Calculated properties

orthorhombic yttrium niobate (YNbO4) (space group Cmmm, No. 65)
functional: PBEsol
hole effective mass (harmonic mean over directions): 2.254 m_0